Computed values

At the r2SCAN level, orthorhombic ZrTaSi2 (space group Pmc2_1, orthorhombic) shows a density of states within about 0.4 eV of the Fermi level of 0.420 states/eV per atom.